{"compound": "Ru₆Sb₃Ti₅", "space_group": "#160", "system": "wavelength: 633, thickness: 10", "method": "r2SCAN, from the optical spectrum", "plasma energy of the free electrons [eV]": 1.03}